Simulation summary

Ti2O3(SO4) (P6222, hexagonal) was studied in HSE06, where its formation energy equals -2.37 eV/atom. Cs3As7 (P21, monoclinic) was studied in r²SCAN+rVV10, where its formation energy equals -0.49 eV/atom. Within r²SCAN+rVV10, BaGa2SiS6 (P1, triclinic) is found to have a formation energy of -1.24 eV/atom. Within r²SCAN+rVV10, RbCuCl2 (C2/m, monoclinic) is found to have a formation energy of -1.41 eV/atom. Within r²SCAN+rVV10, Cs2PdSe4 (Ibam, orthorhombic) is found to have a formation energy of -0.80 eV/atom. Within r2SCAN, Ra2SrWO6 (I4/m, tetragonal) is found to have a formation energy of -2.94 eV/atom. LiNi2Al3 (P-3m1) was studied in r2SCAN, where its formation energy equals -0.54 eV/atom. Within PBE, Hf2SnS6 (P-3m1, trigonal) is found to have a formation energy of -1.18 eV/atom. Mg2IrH7 (R-3m) was studied in r2SCAN, where its formation energy equals -0.38 eV/atom. Within r²SCAN+U, FeCrVO7 (P-1, triclinic) is found to have a formation energy of -1.88 eV/atom. Li2FeO3 (Fdd2, orthorhombic) was studied in r2SCAN, where its formation energy equals -1.89 eV/atom. Within r2SCAN, K3Fe2S4 (P21/m, monoclinic) is found to have a formation energy of -1.08 eV/atom. Pb(OH)4 (I41, tetragonal) was studied in r²SCAN+rVV10, where its formation energy equals -1.00 eV/atom. Within r²SCAN+rVV10, NbBS (R3m, rhombohedral) is found to have a formation energy of -1.07 eV/atom. Within r²SCAN+U, Cs2NiPdF6 (R-3m, rhombohedral) is found to have a formation energy of -2.37 eV/atom. Cr5V3O16 (P1, triclinic) was studied in r²SCAN+U, where its formation energy equals -2.26 eV/atom. Within r2SCAN, Li3Fe5O9 (P21, monoclinic) is found to have a formation energy of -1.82 eV/atom. Within r²SCAN+U, MnRuO4 (P2/c, monoclinic) is found to have a formation energy of -1.54 eV/atom. Fe4Co2SiP (P-4m2) was studied in r²SCAN+rVV10, where its formation energy equals -0.29 eV/atom. Within r2SCAN, La2B3C5 (Amm2, orthorhombic) is found to have a formation energy of -0.34 eV/atom. BaAuBi (F-43m, cubic) was studied in r²SCAN+rVV10, where its formation energy equals -0.75 eV/atom. thortveitite-type cadmium pyrovanadate was studied in r²SCAN+rVV10, where its formation energy equals -2.19 eV/atom. Within r²SCAN+rVV10, NaBiCu2O4 (P4/mmm, tetragonal) is found to have a formation energy of -1.09 eV/atom. Within r2SCAN, NaBa2GdS4 (Fmm2, orthorhombic) is found to have a formation energy of -2.16 eV/atom. Within r2SCAN, Cr3Si11O16Se9 (P-3m1, trigonal) is found to have a formation energy of -2.09 eV/atom. CaMg2TeO6 (P-1, triclinic) was studied in r2SCAN, where its formation energy equals -2.40 eV/atom. Within r2SCAN, NiTaTe2 (Pmna, orthorhombic) is found to have a formation energy of -0.42 eV/atom. Sm3Ir4Ga4 (Immm) was studied in PBE, where its formation energy equals -0.70 eV/atom. Within r²SCAN+U+rVV10, V8O7F2 (R-3m, rhombohedral) is found to have a formation energy of -2.13 eV/atom. Within r²SCAN+D4, (C2H8N)2(Br2)Br2 (Pmna, orthorhombic) is found to have a formation energy of -0.31 eV/atom. Zr4Os5Al (P4/mmm, tetragonal) was studied in PBE, where its formation energy equals -0.50 eV/atom. Within PBE, Hf2ZnBi2 (Immm, orthorhombic) is found to have a formation energy of -0.05 eV/atom.